Task: estimate the PBEsol result for a neutral In-on-P antisite (InP) in InGaPSb (I2$_1$2$_1$2$_1$) (32-atom cell).
Answer: calculated highest occupied to lowest unoccupied eigenvalue gap 0.000 eV

Task: estimate the HSE06 result for a substitutional Sb impurity at the Si site (SbSi) in Ba$_2$CuSi$_2$O$_7$ (P$\bar{4}$2$_1$m) (1 in 8).
Answer: calculated highest occupied to lowest unoccupied eigenvalue gap 0.147 eV, total spin moment m$_s$ of the cell 3 μB and maximum atom-resolved spin moment 0.779 μB